With r²SCAN on HSE06 geometries, we obtain for the (C(N)–C(N)) defect complex in disilicon dinitride oxide [Cmc21, #36] (charge +1, spin 1/2, about C1 symmetry, nucleus: N with 3 Si at 1.70 to 1.73 Å, 2.91 Å from the atom with the most spin) (remark: this charge is never the stable one) a quadrupolar coupling constant CQ for nitrogen-14 of -1.85 MHz and an integrated spin magnetization in the atom's Voronoi volume of 0.026 electrons.
Calculations on gaseous NiCl2(NCMe)⁻ (doublet, in loosely held pieces, anion of: (acetonitrile)dichloronickel) with ωB97X-D3(BJ) yield a stockholder (Hirshfeld) charge on Ni of -0.05 e, a Hirshfeld charge q(Cl) per atom of -0.43 e, a Hirshfeld spin population on the Ni atom of 0.94 and a Hirshfeld spin on each Cl of 0.03.
Calculations on AlCl3 adsorbed on Si(100)-(2×1), with one H on each dimer atom (coverage 0.85 per nm², intact) with HSE06-D3//r²SCAN+rVV10 (remark: not checked against measurements; counts from the monomer, though the vapour can be largely dimers) yield a binding energy to the surface (negative if bound) of -0.93 eV.
With r²SCAN+rVV10//rev-vdW-DF2, we obtain for Ru4Al13 intermetallic [C2/m, #12] a heat of formation at 298 K from harmonic phonons of -0.553 eV atom⁻¹.
With optB88-vdW//rev-vdW-DF2, we obtain for SiH2F2 on the Co/Si-terminated (100) surface of CoSi (remark: the same calculation in rev-vdW-DF2 missed its lab check; some starts fell apart, so it may be short-lived) a ΔE_ads (negative for stable adsorption) of -1.16 eV and a formation energy relative to HF(g), SiH4(g) and H2(g) of -3.74 eV.
Calculations on the reaction H* + H* → H2(g) (recombinative desorption) at neighbouring atoms of two dimers in one row (Ge-H and Ge-H) on otherwise clean Ge(001)-2×1 in which one C atom replaces the first atom's dimer partner (slab model with a 2.56 nm² lateral cell) with transition-state theory on HSE06-D3(BJ)//r²SCAN+rVV10 (remark: r2SCAN+rVV10 missed its lab check on barriers; a spin crossing wasn't calculated) yield a log10 of the rate coefficient for crossing the barrier, in s⁻¹, at 300 °C of -1.3, a log10 of the rate coefficient for crossing the barrier, in s⁻¹, at 400 °C of 0.9 and a log10 of the rate coefficient for crossing the barrier, in s⁻¹, at 500 °C of 2.6.
With PBE0-D3(BJ), we obtain for the gas-phase reaction GeCl4(NHMe2) → GeCl4 + HNMe2 a Ge-L bond length in the reactant (L = leaving ligand, bound through N) of 2.244 angstrom, a sum of Wiberg-Mayer bond orders to the leaving ligand of 0.37, a relaxed force constant of the breaking bond of 44 N/m, a Bader charge of the leaving ligand in the reactant of 0.16 e and an electronic dissociation energy with fragments kept at their geometries in the reactant of 129 kJ mol⁻¹.
Calculations on the aqueous conversion of [Fe(C3H4N2)(OH)(H2O)4]²⁺ (octahedral, sextet, ligand bound by 1 ring N, protonated at ring N) to [Fe(C3H4N2)(OH)(H2O)3]²⁺ (trigonal bipyramidal, sextet, ligand bound by 1 ring N, protonated at ring N) (balanced by liquid water; ligand, in any protonation state: imidazole) with LC-ωPBE-D3(BJ)/SMD//B3LYP-D4 with no outer waters (remark: not checked against measurements) yield a standard-state Gibbs free energy change (25 °C) of 17.9 kJ mol⁻¹.
With r2SCAN, we obtain for V_O in a-In-Zn-O (In:Zn = 2:1) (168-atom supercell, sample 3) (remark: a learned potential made the glass; not checked against measurements; corrected for the glass's own relaxation; a lower path may be missing) an Em (long-range, from the deepest site), q = +2 of 1.20 eV.
Calculations on 2H-WS2 (P63/mmc) with N on 1.56% of the S sites (5.7×10²⁰ cm⁻³) (bulk layered crystal, periodic array of neutral dopants, at the undoped r2SCAN+rVV10 lattice, no spin-orbit coupling) with TASK on r²SCAN+rVV10 geometries (remark: not checked against measurements) yield a calculated undoped host band gap of 1.373 eV.
Calculations on Hf0.5Zr0.5O2, polar orthorhombic phase (Pca21) (ε_biax = +3%, (001) film, one Hf16Zr16O64 SQS, monodomain, axes: 1 long, 3 along P (P = 0 in fluorite)) with r²SCAN+rVV10 (remark: not checked against measurements) yield an e33 of -2.53 C m⁻², an e31 of -3.94 C m⁻², an e32 of -2.31 C m⁻², an e15 of -0.77 C m⁻² and an e24 of 0.35 C m⁻².
With r²SCAN+rVV10, we obtain for a substrate-free ZrO2 film 5 cation layers thick, cut parallel to the (-111) plane of the monoclinic P21/c crystal (with 4 NH in place of 4 O per face in a 44 Å² surface unit cell) (remark: not checked against measurements; sensitive to the arrangement of H; the k-mesh can miss a band edge) a bulk-referenced electron affinity (average of the two surfaces) of 1.30 eV.
With r2SCAN, we obtain for tungsten disilicide [I4/mmm, #139] (C11b-type structure, compressive loading in the [110] direction, uniaxial stress state) (remark: not checked against measurements; in r2SCAN an instability sets in before the peak) a first-peak true compressive stress of the perfect crystal of 101.6 GPa, a compressive strain (L0 − L)/L0 at the stress peak of 18 % and an ideal strength normalized by Young's modulus of 0.210.
Calculations on the Σ43 (335)[1-10] symmetric tilt grain boundary in rock-salt HfN with r2SCAN yield a r_void,max (void center to nearest nucleus) of 2.23 angstrom.
Calculations on the dissociative (e,2e) reaction of gas-phase NbCl5(CO) leading to neutral NbCl4(CO) and the Cl⁺ ion with ωB97M-V//ωB97X-D3(BJ) (remark: not checked against measurements) yield a 0 K thermochemical limit for the reaction of 15.68 eV.
With rev-vdW-DF2, we obtain for SH_Se substitutional complex in monolayer 1T-PtSe2 without substrate (remark: a lower bound, as the guest's own compounds aren't counted; not checked against measurements) a formation energy when neutral (Pt-rich, with S from α-S and H from H2 gas) of 0.26 eV and a formation energy when neutral (Se-rich, with S from α-S and H from H2 gas) of 0.70 eV.